Computed values

Task: estimate the mBEEF result for a substitutional silver impurity at the magnesium site (site 1 of 2) in intermetallic Mg3HfAu4 (P4/mmm, No. 123) (1 of 12 replaced) (remark: doubtful: it includes the strain energy of another functional's geometry).
Answer: substitution energy 1.33 eV